DFT results

compound & symmetry & functional & remark & ΔH$_{f}$ [eV/atom] \\
\hline
BaMoAsO$_{6}$ & P$\bar{3}$1c & OFR2 & doubtful: it includes the strain energy of another functional's geometry & -2.06 \\
LaHgGa$_{2}$Al$_{4}$ & P4/mmm & MACE-MPA-0 (machine-learned potential) & doubtful: it relaxed to a cell whose proportions differ from the given one's by over 8% & -0.26 \\